First-principles data

surface-bound SiH on the (110) facet of molybdenum, lateral cell area: 1.12 nm² by rev-vdW-DF2 -> WF at 14.3 per nm² 3.85 eV, average Bader charge per adsorbate at a coverage of 14.3 nm⁻² -0.13 e
nickel monoaluminide [Pm-3m, No. 221], suspended (100)-oriented film, 3 nm in thickness,, atomic layers: 21, termination: Al on both faces by PBEsol on rescaled r²SCAN geometries (remark: this method missed its lab check on elements' work functions) -> Φ 3.98 eV